First-principles data

According to rev-vdW-DF2, the band of the antisymmetric Si-Cl stretch of Cl bonded to Si (3 modes per cell) at the reacting site after the step O-SiMe3* + Si2Cl6 → O-Si(SiCl3)Cl2* + SiMe3Cl (earlier: SiMe3(NMe2) binds at O-H and loses NMe2 as HNMe2; SiCl3 = trichlorosilyl) on (101)-oriented alpha-cristobalite SiO₂ with 4.9 Q3 Si-OH surface sites per nm² (in-plane cell area of 1.6 nm²) (remark: the product may have lower forms) has a mean bond distance of the stretching bonds of 2.051 angstrom.